C1 Se3 Tl2 (C2/c, No. 15) by DFT (PBEsol) => volume 25.5 Å³/atom
Co1 Ge1 Zr2 (Pmc2_1, No. 26) by PET-OMat-S (machine-learned potential) => energy of formation -0.62 eV/atom